Calculated properties

## ordered GaSb0.25As0.25P0.5 in Pc
r2SCAN+rVV10 results
enthalpy of formation: -0.38 eV/atom

## YMn2B2C in I4/mmm
r2SCAN results
enthalpy of formation: -0.39 eV/atom

## Dy6PtCl10 in P-1
r2SCAN+rVV10 results
enthalpy of formation: -2.30 eV/atom

## Zr2Ir in I4/mcm
r2SCAN results
enthalpy of formation: -0.73 eV/atom

## WFePt2 in Pmmn
r2SCAN results
enthalpy of formation: -0.26 eV/atom

## Na5Au3Hf4O12 in P-62m
r2SCAN results
enthalpy of formation: -2.48 eV/atom

## HfZr3O8 in P-42m
r2SCAN results
enthalpy of formation: -3.74 eV/atom

## Zr3Tl2C2 in P-3m1
r2SCAN results
enthalpy of formation: -0.69 eV/atom

## Sr6Ti4IrNbV12O48 in P1
r2SCAN results
enthalpy of formation: -2.86 eV/atom

## ZnTlGaSb2 in P4bm, non-spin-polarized
r2SCAN+rVV10 results
enthalpy of formation: -0.11 eV/atom

## ordered Hg0.75Zn0.25Te in I-42m
r2SCAN+rVV10 results
enthalpy of formation: -0.25 eV/atom

## CuReO4 in Pnma
r2SCAN results
enthalpy of formation: -1.43 eV/atom